{"formula": "Pt_3 cluster on the clean W-terminated WC(0001) surface", "case": "lowest-energy isomer identified, without surface reaction", "xc": "DFT (PBEsol)", "remark": "the same calculation in r2SCAN+rVV10 missed its lab check", "binding energy per atom against isolated adatoms (positive if bound) [eV]": 0.10, "energy to detach one atom as an isolated adatom [eV]": 0.23, "energy per atom relative to the bulk metal [eV]": -0.65}
{"formula": "bare TiN(100) versus amorphous Si3N4 with 4.3 NH2 and 4.3 NH per nm²", "case": "initial uptake of tricarbonyl(2,3-dimethylbutadiene)ruthenium after the inhibitor acetylacetone (enol) (100 Pa; a layer with a one-molecule gap in each cell wherever it stays), precursor at 10 Pa", "xc": "transition-state theory on rev-vdW-DF2//r2SCAN+rVV10 (no better than guessing on published processes)", "remark": "this method missed its lab check on sticking probabilities; first steps on ideal surfaces, not a film's selectivity; one patch of a glass that a learned potential made; the slab has a lower form; this approach missed its lab check on selectivity; uptake on TiN(100) may be too low", "log10 of the uptake rate on TiN(100) over that on Si3N4 (150 °C)": -3.5}